Q: What does py-sc-fermi, on r2SCAN+rVV10's energies with HSE06's band edges give for tetragonal PtS (put: donor, on: anion, density: saturated, kelvin: 300, level: hse06-edges)?
A: The log10 of the free electrons per cm³ at 300 K is 14.7, the log10 of the dissolved donor atoms per cm³ is 14.7 and the Fermi level at 300 K, below the conduction-band bottom is 0.28 eV.

Task: estimate the py-sc-fermi, on r2SCAN's energies with HSE06's band edges result for MgO4Zn3 [P-43m] (put: donor, on: cation, density: saturated, kelvin: 300, level: hse06-edges).
Answer: log10 of the free electrons per cm³ at 300 K 17.9, log10 of the dissolved donor atoms per cm³ 18.7 and Fermi level at 300 K, below the conduction-band bottom 0.03 eV

Task: estimate the py-sc-fermi, on r2SCAN's energies with HSE06's band edges result for MgZn2O3 [Cmc21] (put: donor, on: cation, density: saturated, kelvin: 300, level: hse06-edges).
Answer: log10 of the free electrons per cm³ at 300 K 17.5, log10 of the dissolved donor atoms per cm³ 18.0 and Fermi level at 300 K, below the conduction-band bottom 0.06 eV

Task: estimate the py-sc-fermi, on r2SCAN's energies with HSE06's band edges result for B1 MgS (put: Y, on: cation, density: saturated, kelvin: 300, level: hse06-edges).
Answer: log10 of the free electrons per cm³ at 300 K 14.6, log10 of the dissolved donor atoms per cm³ 18.6 and Fermi level at 300 K, below the conduction-band bottom 0.28 eV